1. CoNi$_{3}$Pt$_{2}$(010) surface (#8), d$_{slab}$ = 7.9 Å: HISS electron work function 4.42 eV
2. B20 nickel monosilicide (#198), silver-for-silicon substitution, 1 out of 16: HSEsol DOS within ~0.4 eV of E$_{F}$ 0.204 states/eV per atom
3. C$_{2}$Cr$_{3}$Mo (#42): SevenNet-l3i5 (machine-learned potential) S-wave velocity of the polycrystalline material 3.713 km/s, Debye temperature (elastic) 580.7 K
4. AuCsS (#63), arsenic-for-sulfur substitution, 1 out of 8: hybrid DFT (HSE06) calculated largest eigenvalue gap in the neighborhood of the Fermi level 1.302 eV, calculated highest occupied to lowest unoccupied eigenvalue gap 1.302 eV, total spin moment per cell 1 Bohr magnetons, largest on-site spin moment 0.366 Bohr magnetons
5. Nb2W3MoC6 (Pmm2), neutral Mo vacancy, 48-atom cell: r2SCAN+SOC DOS within ~0.4 eV of E$_{F}$ 0.387 states/eV per atom
6. Mn$_{2}$O$_{8}$WZr(010) surface (#65), d$_{slab}$ = 7.0 Å: HSEsol (remark: not the ground state) EA 5.03 eV
7. wolframite-type magnesium molybdate: PET-MAD-S 1.6 (machine-learned potential) frequency of the lowest Γ-point optical mode (negative values denote imaginary frequencies) 100.8 cm^-1
8. Mn$_{3}$O$_{7}$Zn (#148), neutral oxygen-site vacancy (next to 3 Mn), supercell of 44 atoms: DFT-PBEsol (remark: not the ground state) total spin moment per cell 36 Bohr magnetons, largest on-site spin moment 2.558 Bohr magnetons